Simulation summary

(11-20)-oriented cobalt monoaluminide surface [R-3m], t_film = 5.4 Å by DFT (PBEsol) => γ_surf 2.1 J m⁻²
(1 0 0)-oriented AlB2N2P surface [Imm2], t_film = 5.3 Å by MACE-MPA-0 (machine-learned potential) => γ_surf 0.7 J m⁻²
(0 1 0)-oriented PdAuIn4Sb4 surface [C222], t_film = 17.7 Å by DFT (LDA) (remark: doubtful: it includes the strain energy of another functional's geometry) => γ_surf 0.5 J m⁻²
(1 1 0)-oriented B1 baria surface, t_film = 11.9 Å by rigid-ion Morse (force field) => γ_surf 1.0 J m⁻²
(11-20)-oriented InGaNAs surface [R3m], t_film = 7.4 Å by PET-MAD-S 1.6 (machine-learned potential) => γ_surf 0.7 J m⁻²
W3Mo4 [C2/m], (110) surface, 4.3 Å film by DFT (PBEsol) => γ_surf 3.4 J m⁻²
(0 1 0)-oriented ordered Ta0.5Nb0.5P surface [Pc], t_film = 4.7 Å by MACE-MPA-0+D3(BJ) (machine-learned potential) => γ_surf 2.6 J m⁻²
(1 1 0)-oriented magnesium carbonate surface [Pnma], t_film = 4.7 Å by DFT (LDA) (remark: doubtful: it includes the strain energy of another functional's geometry) => γ_surf 0.9 J m⁻²
(11-20)-oriented Hg3S2Te surface [P3m1], t_film = 4.4 Å by DFT (PBE) => γ_surf 0.1 J m⁻²
(0001)-oriented tellurium surface [P3_121], t_film = 6.0 Å by DFT (r2SCAN) => γ_surf 0.3 J m⁻²
(11-20)-oriented ordered CdSe0.5Te0.5 surface [R3m], t_film = 6.7 Å by DFT (PBEsol) => γ_surf 0.3 J m⁻²
In2PSb [R3m], (11-20) surface, 6.7 Å film by PET-OMAD-S (machine-learned potential) => γ_surf 0.5 J m⁻²
(0001)-oriented LuAl3 surface [P6_3/mmc], t_film = 4.6 Å by LDA (VWN) (remark: doubtful: it includes the strain energy of another functional's geometry) => γ_surf 1.4 J m⁻²
(1 0 0)-oriented Ga2AlSbAs2 surface [Imm2], t_film = 8.3 Å by DFT (PBE) (remark: doubtful: it includes the strain energy of another functional's geometry) => γ_surf 0.6 J m⁻²
MoP2 [Cmc21], (010) surface, 5.6 Å film by PET-MAD-S 1.6 (machine-learned potential) => γ_surf 1.3 J m⁻²
(1 1 1)-oriented vacancy-ordered double perovskite dicesium tin hexaiodide surface, t_film = 13.9 Å by PET-MAD-S 1.6 (machine-learned potential) => γ_surf 0.1 J m⁻²
(10-10)-oriented wurtzite zinc monosulfide surface [P6_3mc], t_film = 16.7 Å by Stillinger-Weber (force field) => γ_surf 1.0 J m⁻²
(11-20)-oriented ordered Mg0.5Cd0.5Te surface [R3m], t_film = 9.3 Å by DFT (LDA) (remark: doubtful: it includes the strain energy of another functional's geometry) => γ_surf 0.4 J m⁻²
(0 0 1)-oriented strontium surface [Fm-3m], t_film = 12.0 Å by revPBE (remark: doubtful: it includes the strain energy of another functional's geometry) => γ_surf 0.3 J m⁻²
Hf2TiC3 [Immm], (001) surface, 19.1 Å film by SevenNet-0 (machine-learned potential) => γ_surf 3.2 J m⁻²
(1 0 0)-oriented tetragonal zirconium(IV) oxide surface, t_film = 21.7 Å by DFT (r2SCAN) => γ_surf 1.3 J m⁻² [lab value: ZrO2 (tetragonal, P42/nmc): mean surface energy = 0.9 J/m² (nanostructure, surface enthalpy, nanocrystalline samples, area from XRD crystallite size, oxide melt solution calorimetry)]
BeMgO2 [P3m1], (11-20) surface, 7.6 Å film by DFT (PBE) => γ_surf 0.6 J m⁻²
Ga3PAsSb [P3m1], (11-20) surface, 8.1 Å film by DFT (PBEsol) => γ_surf 0.6 J m⁻²
(11-20)-oriented ordered Ga0.5In0.5Sb surface [P3m1], t_film = 6.8 Å by SevenNet-l3i5 (machine-learned potential) => γ_surf 0.3 J m⁻²